First-principles data

Crystal, Symmetry, Case, Method, Result
C6H16CdN2O11, #15, -, r²SCAN+rVV10, elastic constant (C11) 31.4 GPa; elastic constant (C12) 14.1 GPa; elastic constant (C13) 14.8 GPa; elastic constant (C22) 45.6 GPa; elastic constant (C23) 21.7 GPa; elastic constant (C33) 38.0 GPa
C17H15NNiO5S, #2, -, r²SCAN+rVV10 shifted to the HSE06 gap, onset of direct absorption at 1 per μm 4.15 eV; calculated onset above band gap 0.70 eV; onset of direct absorption at 10 per μm 4.68 eV; direct absorption at 589 nm 0.00 per μm; efficiency of an ideal solar cell 0.5 μm thick by direct absorption 0.2 %
Cs5U2S4ICl8, #71, -, r²SCAN+rVV10, electron density of states mass 8.0 m_e; effective density of conduction states at 300 K 5.7e+20 per cm³; distance to the next conduction band of its spin 0.05 eV; hole density of states mass 9.7 m_e; effective density of valence states at 300 K 7.5e+20 per cm³; distance to the next valence band of its spin 0.10 eV
Pd5PtAu6, Immm, -, r2SCAN, volume 16.2 Å³ per atom
PuB4, P4/mbm, -, r2SCAN, absorption of a small sphere in water (400 to 700 nm) 16 μm²/μm³; absorption of a small sphere in water (700 to 1350 nm) 4.5 μm²/μm³
Mn2Ir6B, #225, -, r2SCAN, mean Bader basin volume (Mn) 9.7 Å³; mean Bader basin volume (Ir) 16.4 Å³; mean Bader basin volume (B) 4.8 Å³
KAgHfSeS2, #11, -, r2SCAN, mean Bader basin volume (K) 21.3 Å³; mean Bader basin volume (Ag) 19.0 Å³; mean Bader basin volume (Hf) 12.6 Å³; mean Bader basin volume (Se) 33.4 Å³; mean Bader basin volume (S) 29.1 Å³
MgIr3Ga2, #123, -, r2SCAN, shear modulus 105 GPa; Young's modulus 271 GPa; Poisson ratio 0.28; density 14.6 g/cm³; hydrostatic bulk modulus 209 GPa; universal anisotropy index 0.03
NaBa3Pu2O9, Cm, -, r²SCAN shifted to the HSE06 gap, calculated onset above band gap 0.08 eV; onset of direct absorption at 10 per μm 2.73 eV; direct absorption at 589 nm 0.00 per μm; efficiency of an ideal solar cell 0.5 μm thick by direct absorption 9.1 %
Ti2NbAl3, #65, -, r2SCAN, states at the Fermi level per eV per atom of its element (Ti 3d) 1.08; states at the Fermi level per eV per atom of its element (Nb 4d) 0.66; states at the Fermi level per eV per atom of its element (Al 3p) 0.17
Ca2Ir7Al12, #174, -, r2SCAN, resistivity times mean free path along worst axis 54.6 ×10⁻¹⁶ Ω m²
Li4NiPd3O8, #12, -, r²SCAN+U, distance to the next valence band of its spin 0.07 eV
Ti5MoIn2, #139, -, r2SCAN, "electrons per atom (filled shells, Ti 3d) 2.9; band centre from the Fermi level (filled shells, Ti 3d) -1.32 eV; electrons per atom (filled shells, Mo 4d) 5.5; band centre from the Fermi level (filled shells, Mo 4d) -1.70 eV; electrons per atom (filled shells, In 5s) 1.2; band centre from the Fermi level (filled shells, In 5s) -6.08 eV"
NaReF8, P4/nmm, -, r2SCAN, energy of formation -2.38 eV per atom
RbPuO4, #14, -, r²SCAN+U, mean Bader basin volume (Rb) 25.3 Å³; mean Bader basin volume (Pu) 13.6 Å³; mean Bader basin volume (O) 15.7 Å³
Sc4CuC2S, #187, -, r2SCAN, unscreened plasma energy of free electrons 2.35 eV; least unscreened plasma energy over polarisations 1.02 eV; lowest plasmon 1.29 eV; width of clear window above plasmon 0.00 eV; sunlight absorbed by an opaque piece 57 %; daylight through a 10 nm film 24 %
La2Ir2Sn, C2/c, -, r2SCAN, wavelength (dip in reflectance) 490 nm; reflectance (dip in reflectance) 47 %
Al2Se2IBr, #8, -, r²SCAN+rVV10, "electrons per atom (filled shells, Al 3p) 1.6; electrons per atom (filled shells, Se 4p) 4.5; band centre from the valence band top (filled shells, Se 4p) -2.97 eV; electrons per atom (filled shells, I 5p) 5.3; band centre from the valence band top (filled shells, I 5p) -1.84 eV; electrons per atom (filled shells, Br 4p) 5.4"
Zr4AlSnN2, #187, -, r2SCAN, field gradient Vzz (N) -0.12 ×10²¹ V/m²; field gradient's asymmetry (N) 0.00; quadrupole coupling size (N) 0.059 MHz; highest NQR line (N) 0.044 MHz
Rb2LiBiCl6, #225, -, r²SCAN+rVV10 shifted to the HSE06 gap, refractive index at long wavelengths 1.83; electronic permittivity 3.37; refractive index at 589 nm 1.88; Abbe number 24; onset of direct absorption at 1 per μm 4.97 eV; calculated onset above band gap 0.43 eV
Cs3TlF6, #139, -, r²SCAN shifted to the HSE06 gap, refractive index at long wavelengths 1.51; electronic permittivity 2.27; refractive index at 589 nm 1.52; birefringence at long wavelengths 0.000; birefringence at 589 nm 0.000; Abbe number 56
LaYIr4Si4, #123, 193Ir Mössbauer effect, r2SCAN, isomer shift against Ir metal (Ir) -0.09 mm/s
YPdGa6, #123, -, r2SCAN, "electrons per atom (filled shells, Ga 4p) 2.1; band centre from the Fermi level (filled shells, Ga 4p) -3.97 eV"
Sc3Cu3Sb4, #220, -, r2SCAN, elastic constant (C11) 156 GPa; elastic constant (C12) 51.9 GPa; elastic constant (C44) 44.3 GPa
FeSb2Se4, #12, -, r²SCAN+rVV10, mean electron mass 1.80 electron masses
Y2Cu2O5, #12, -, r2SCAN, mean spins with what they induce (Cu) 0.64 μB
La12Si6Bi, #204, -, r2SCAN, mean spins with what they induce (La) 0.23 μB; mean spins with what they induce (Bi) 0.04 μB
C36 TaZn2, #194, -, r2SCAN, "electrons per atom (filled shells, Ta 5d) 4.6; band centre from the Fermi level (filled shells, Ta 5d) -1.54 eV; electrons per atom (filled shells, Zn 3d) 9.9; band centre from the Fermi level (filled shells, Zn 3d) -7.44 eV"
LaScRuSi2, #119, -, r2SCAN, unscreened plasma energy of free electrons 3.26 eV; least unscreened plasma energy over polarisations 2.44 eV; lowest plasmon 15.25 eV; sunlight absorbed by an opaque piece 48 %; daylight through a 10 nm film 23 %; width of hyperbolic range 0.00 eV
NiTiWO6, #163, -, r²SCAN+U shifted to the HSE06 gap, onset of direct absorption at 1 per μm 4.00 eV; calculated onset above band gap 0.07 eV; onset of direct absorption at 10 per μm 4.15 eV; direct absorption at 589 nm 0.00 per μm; efficiency of an ideal solar cell 0.5 μm thick by direct absorption 0.0 %
C19H17N, P21, -, r²SCAN+rVV10, nearest neighbours (C–H) 1.08 Å; nearest neighbours (C–N) 1.27 Å; nearest neighbours (C–C) 1.37 Å
Ni5Ir, Amm2, -, r2SCAN, states at Fermi level with spin-orbit coupling 1.31 per eV per atom; cohesive energy with spin-orbit coupling 4.82 eV/atom